Simulation summary

When a (001)-oriented surface of orthorhombic SrSnO₃ in Pnma is calculated with r2SCAN meta-GGA, the surface formation energy is 1.41 J m-2.

We ran r2SCAN meta-GGA on GdO in Fm-3m and found that its maximum local magnetic moment is 6.94 μ_B, its Js is 0.00 T, its absolute value of the spin polarization at EF is 0.00 % and its energy by which FM order is favored over the best competing order is -61 meV per magnetic atom.